Computed values

Calculations on an N atom (in C6H20AlN3; bonded to 2 C and Al) of reacted Al(NMe2)3 (turned into C6H20AlN3 (with H2 from the slab, on O)) on amorphous SiO2 with 4.1 OH groups/nm² (θ = 0.69 nm⁻²) with r2SCAN+rVV10 (remark: one small patch, and a learned potential made the glass; the surface is metastable, as it has a lower form; other products may be lower) yield a shortest bond length N-C of 1.44 Å, a longest bond length N-C of 1.45 Å, a bond length N-Al of 1.78 Å and a height above the adsorbate-free surface's top heavy atom of 1.8 Å.